Crystal	Symmetry	measured	Functional	Result
monoclinic Br<sub>4</sub>LiRbZn	P2<sub>1</sub>/m, no. 11	-	r2SCAN+rVV10 shifted to the HSE06 gap	b-axis refractive index at 589 nm 1.78; refractive index at 589 nm at 15° to the c axis 1.78; n (λ = 589 nm, E at 31° to a) 1.81
tetragonal CuF	I4<sub>1</sub>/amd, no. 141	-	r2SCAN shifted to the HSE06 gap	refractive index perpendicular to the c axis at 589 nm 2.22; index of refraction for c-polarized light (589 nm) 2.21
LaTeCl	P4/nmm	-	r2SCAN shifted to the HSE06 gap + spin-orbit coupling	refractive index perpendicular to the c axis at 589 nm 3.24; index of refraction for c-polarized light (589 nm) 2.89
orthorhombic Cs<sub>2</sub>CuPS<sub>4</sub>	Fddd, no. 70	-	r2SCAN+rVV10 shifted to the HSE06 gap	refractive index at 589 nm for light polarized along a 2.18; b-axis refractive index at 589 nm 2.02; index of refraction for c-polarized light (589 nm) 2.00
Cs2VW3O12	R-3m	-	r2SCAN+U shifted to the HSE06 gap	refractive index perpendicular to the c axis at 589 nm 2.26; index of refraction for c-polarized light (589 nm) 2.43
triclinic BiMg<sub>3</sub>Sb	P-1, no. 2	-	r2SCAN+rVV10 shifted to the HSE06 gap	refractive index at 589 nm for light polarized along a 3.64; refractive index at 589 nm at 36° to the c axis 3.72; n(589 nm) at 31° from the b axis 3.88
monoclinic Ba<sub>2</sub>Nb<sub>4</sub>O<sub>18</sub>Ti<sub>3</sub>	P2<sub>1</sub>/c, no. 14	-	r2SCAN shifted to the HSE06 gap	n (λ = 589 nm, E at 42° to a) 2.23; refractive index at 589 nm at 20° to the c axis 2.25; b-axis refractive index at 589 nm 2.28
monoclinic Cl<sub>9</sub>K<sub>2</sub>O<sub>2</sub>Pr<sub>4</sub>	P2<sub>1</sub>/m, no. 11	-	r2SCAN+rVV10 shifted to the HSE06 gap	b-axis refractive index at 589 nm 1.80; n(589 nm) for E ⊥ bc 1.83; index of refraction for c-polarized light (589 nm) 2.54
CmOAt	P4/nmm	-	r2SCAN+rVV10 shifted to the HSE06 gap	refractive index perpendicular to the c axis at 589 nm 2.51; index of refraction for c-polarized light (589 nm) 2.35
monoclinic Ag<sub>2</sub>NpSc<sub>2</sub>Se<sub>6</sub>	C2/m, no. 12	-	r2SCAN+rVV10 shifted to the HSE06 gap	index of refraction at 589 nm almost perpendicular to the ab-plane 3.11; b-axis refractive index at 589 nm 3.44; n (λ = 589 nm, E at 5° to a) 3.58
orthorhombic O<sub>7</sub>ReSm<sub>3</sub>	Amm2, no. 38	-	r2SCAN shifted to the HSE06 gap	refractive index at 589 nm for light polarized along a 2.38; b-axis refractive index at 589 nm 1.84; index of refraction for c-polarized light (589 nm) 2.09
NaLiU2S5	I4/m	-	r2SCAN shifted to the HSE06 gap	refractive index perpendicular to the c axis at 589 nm 3.06; index of refraction for c-polarized light (589 nm) 2.52
monoclinic Fe<sub>2</sub>LaO<sub>6</sub>Zn	Pm, no. 6	-	r2SCAN+U shifted to the HSE06 gap	refractive index at 589 nm at 45° to the c axis 1.63; n (λ = 589 nm, E at 42° to a) 2.51; b-axis refractive index at 589 nm 2.54
tetragonal Br<sub>2</sub>Fr	I4/mmm, no. 139	-	r2SCAN+rVV10 shifted to the HSE06 gap	refractive index perpendicular to the c axis at 589 nm 1.68; index of refraction for c-polarized light (589 nm) 3.71
monoclinic O<sub>5</sub>Ta<sub>2</sub>	C2, no. 5	O5Ta2 (phase not stated): refractive index = 2.28 (at 400 nm)	r2SCAN shifted to the HSE06 gap	b-axis refractive index at 589 nm 2.20; n (λ = 589 nm, E at 15° to a) 2.34; refractive index at 589 nm at 43° to the c axis 2.48
monoclinic C<sub>2</sub>F<sub>6</sub>Na<sub>2</sub>O<sub>4</sub>Sb<sub>2</sub>	C2/c, no. 15	-	r2SCAN shifted to the HSE06 gap	refractive index at 589 nm at 44° to the c axis 1.55; n (λ = 589 nm, E at 36° to a) 1.70; b-axis refractive index at 589 nm 1.76